Calculated properties

decomposition of surface-bound SiH$_3$OC(CH$_3$)(CHC(CH$_3$)(O)) to adsorbed acetylacetonate and adsorbed SiH$_3$ on molybdenum (321), acac: acetylacetonate; harmonic transition-state theory on r²SCAN+rVV10//rev-vdW-DF2 (remark: the same calculation in rev-vdW-DF2 missed its lab check on barriers; a lower, chelated state may have been missed; it probably has a faster way to split); log10 of the forward rate constant in s⁻¹ (200 °C): 11.2; log10 of the forward rate constant in s⁻¹ (300 °C): 11.5; log10 of the forward rate constant in s⁻¹ (400 °C): 11.8
tetragonal P42/nmc ZrO$_2$ with Sc substituting 6.25% of the cation sites and charge-compensating vacancies on 1.56% of the O sites, coherent with the (111) plane of the polar phase at -2% biaxial strain, in its own most stable orientation, one SQS supercell (Zr$_{30}$Sc$_2$O$_{63}$); r²SCAN+rVV10 (remark: not checked against measurements); mean optical permittivity: 5.05
[PbCl$_2$(OH)(H$_2$O)]⁻(aq), disphenoidal, singlet; B3LYP-D4/C-PCM with 12 explicit outer waters; mean bond length from Pb to Cl: 2.891 Å; mean bond length from Pb to hydroxide: 2.267 Å; mean bond length from Pb to water: 2.612 Å; number of hydrogen bonds donated to the outer waters: 3; number of hydrogen bonds accepted from the outer waters: 6
Nb [Im-3m], free-standing 0.48 nm thick (111) film, 5 atomic layers; r2SCAN; relaxed interlayer spacing (layers 1 and 2 from the top): 0.816 Å; relaxed interlayer spacing (layers 2 and 3 from the top): 0.853 Å; relaxed interlayer spacing (layers 3 and 4 from the top): 0.853 Å